First-principles data

crystal  space group  system  method  theoretical band gap [eV]
trigonal TiSnS2Se2  #164  in the TiPtS2Se2 lattice  rev-vdW-DF2  0.00
Zr5N4  R-3m  at 15 GPa  WC  0.00
triclinic PdPtSe2O6  #2  uniaxial strain ε = -3% along [001]  B1WC  2.28
cubic AuAg  #221  -  GGA-PBEsol  0.00
tetragonal Na4TeO5  #79  +1% (110) biaxial strain  TPSSh  2.98
Sr2GeO4  Cmce  on the lattice of Sr2SnO4  HSE06 hybrid DFT  3.55
cubic Rh7Cd  #225  in the Rh7In lattice  r2SCAN meta-GGA  0.00
YGeTaO6  P312  -  DD-r²SCANH  5.92
rhombohedral ordered Hg0.5Zn0.5O  #166  -  WC  0.74
rhombohedral Cu2In2SnSb  #160  -  GGA-PBEsol  0.00
monoclinic HgMnF6  #12  -  HSE06 hybrid DFT  4.46
tetragonal Ta5WCo4  #123  -  vdW-DF3-opt1  0.00